DFT results

A neutral Al-on-Pt antisite defect (Al_Pt) (site 1 of 3) in Ca2Pt4Al3Si (P-4m2, tetragonal) (30-atom simulation cell, with respect to the elemental phases) was studied in PET-MAD-S 1.6 (machine-learned potential), where its defect formation energy equals 1.7 eV. Within BEEF-vdW, a neutral Tl vacancy (V_Tl) in TlGeF2Br (P-1, triclinic) (30-atom simulation cell, with respect to the elemental phases) (remark: doubtful: it includes the strain energy of another functional's geometry) is found to have a defect formation energy of 2.4 eV. A neutral interstitial N atom (N_i) in Ta4Rh3 (P6/mmm, hexagonal) (28-atom supercell, Ta-rich conditions) was studied in r2SCAN+D3(BJ)-ATM (remark: doubtful: it includes the strain energy of another functional's geometry), where its defect formation energy equals -1.0 eV. A neutral Y vacancy (V_Y) (site 1 of 2) in CaY2HfAs4 (P2/m, monoclinic) (32-atom simulation cell, with respect to the elemental phases) was studied in MS-B86bl (remark: doubtful: it includes the strain energy of another functional's geometry), where its defect formation energy equals 5.4 eV. Within SevenNet-0 (machine-learned potential), a neutral Al vacancy (8-fold site) in Hf4Ta2Al3C3 (C2/c) (24-atom cell, from the pure elements) is found to have a defect formation energy of 1.8 eV. A neutral Se vacancy (V_Se) (site 2 of 2) in Y4AsSe3 (Cmmm, orthorhombic) (32-atom simulation cell, with respect to the elemental phases) was studied in DFT (PBEsol), where its defect formation energy equals 4.1 eV. Within DFT (PBEsol), a neutral Si vacancy (V_Si) (10-fold site) in Mo2RuNiSi2 (R3m, rhombohedral) (24-atom simulation cell, with respect to the elemental phases) is found to have a defect formation energy of 2.7 eV. Within PET-OMAD-S (machine-learned potential), a neutral Si vacancy (next to 4 Mo, 5 Si and 1 W) in TaWMoSi6 (I4mm) (36-atom cell, from the pure elements) is found to have a defect formation energy of 2.6 eV. A neutral Hf-on-Nb antisite defect (Hf_Nb) in HfNbN2 (Pbcm, orthorhombic) (32-atom simulation cell, with respect to the elemental phases) was studied in MACE-MPA-0 (machine-learned potential), where its defect formation energy equals -1.3 eV. A neutral Sn vacancy (V_Sn) (site 1 of 5) in Au6AgSn5 (Pm, monoclinic) (24-atom simulation cell, with respect to the elemental phases) was studied in DFT-LDA (remark: doubtful: it includes the strain energy of another functional's geometry), where its defect formation energy equals 1.8 eV. Within DFT-LDA, a neutral Sb vacancy (site 3 of 3) in Ga8PAs4Sb3 (Cm) (32-atom cell, from the pure elements) (remark: doubtful: it includes the strain energy of another functional's geometry) is found to have a defect formation energy of 2.8 eV. Within r2SCAN meta-GGA, a neutral I vacancy (V_I) (site 3 of 3) in Y2I3 (C2/m, monoclinic) (30-atom supercell, I-rich conditions) (remark: doubtful: it includes the strain energy of another functional's geometry) is found to have a defect formation energy of 3.4 eV. A neutral P vacancy (V_P) (site 1 of 3) in ordered InP0.5Sb0.5 (Pm, monoclinic) (24-atom simulation cell, with respect to the elemental phases) was studied in HSE06 hybrid DFT (remark: doubtful: it includes the strain energy of another functional's geometry), where its defect formation energy equals 2.3 eV. A neutral Co vacancy (V_Co) (site 3 of 4) in Ta3WCo8 (P3m1, trigonal) (36-atom simulation cell, with respect to the elemental phases) was studied in HSE06 hybrid DFT (remark: doubtful: it includes the strain energy of another functional's geometry), where its defect formation energy equals -12.6 eV. A neutral O vacancy (V_O) (4-fold site) in Na4MoN2O2 (P-1, triclinic) (36-atom simulation cell, with respect to the elemental phases) was studied in DFT-LDA (remark: doubtful: it includes the strain energy of another functional's geometry), where its defect formation energy equals 5.3 eV. A neutral Ti vacancy (site 1 of 2) in Ti4C2AsSe (P-6m2) (32-atom cell, from the pure elements) was studied in DFT (PBEsol), where its defect formation energy equals 4.7 eV. Within r2SCAN meta-GGA, a neutral Sc-on-Al antisite defect (Sc_Al) (6-fold site) in Sc3NiAl5 (P31m, trigonal) (27-atom simulation cell, with respect to the elemental phases) is found to have a defect formation energy of 1.4 eV. Within SevenNet-l3i5 (machine-learned potential), neutral interstitial Pd (Pd_i) in PdZn2F6 (P-31m, trigonal) (27-atom simulation cell, with respect to the elemental phases) is found to have a defect formation energy of 2.3 eV. Neutral interstitial In (In_i) in Y6PdIn2 (P-62m, hexagonal) (27-atom simulation cell, with respect to the elemental phases) was studied in DFT (PBEsol), where its defect formation energy equals 0.4 eV. Within PET-OMat-S (machine-learned potential), a neutral Ni vacancy (V_Ni) (10-fold site) in Ni5AlAs (P4/mmm, tetragonal) (28-atom simulation cell, with respect to the elemental phases) is found to have a defect formation energy of 1.1 eV. Within SOGGA, a neutral Al vacancy (V_Al) (next to 1 As and 3 P) in In4Al3P2As5 (Cm, monoclinic) (56-atom simulation cell, with respect to the elemental phases) is found to have a defect formation energy of 3.1 eV. A neutral Rh vacancy (V_Rh) (site 2 of 3) in Mo3Rh5 (Amm2, orthorhombic) (32-atom supercell, Rh-rich conditions) was studied in r2SCAN+rVV10, where its defect formation energy equals 2.9 eV. Within DFT (PBEsol), a neutral Pd vacancy (next to 12 Pd) in Pd7Al (Fm-3m) (32-atom cell, Al-rich) is found to have a defect formation energy of 1.3 eV. Within DFT (PBEsol), a neutral interstitial F atom (F_i) in Cu2MnGeSe4 (Pmn21, orthorhombic) (32-atom simulation cell, with respect to the elemental phases) is found to have a defect formation energy of -2.3 eV.